Calculated properties

Formula  System  Theory  Remark  Result
clean Ir(111)  band of the Ir-H stretch of IrH bonded to 9 Ir (one mode per cell) at the reacting site before the step Me* + H* → CH4 (earlier: CH4 dissociates at a bond to H), supercell cross-section 1.0 nm²  PBEsol  not checked against measurements  out-of-plane IR intensity per cell 0.1 km/mol
ZnO  vacancy–indium complex (VO–InZn), net spin moment: 1 μB for charge +2, 0 μB for charge +1  DD-r2SCAN  one charge is never the lowest (negative U); the pair isn't bound at some charges  offset ΔQ of the potential energy curve minima for charge states +2 and +1 5.03 amu^½ Å; maximum atomic displacement between charge states +2 and +1 0.30 angstrom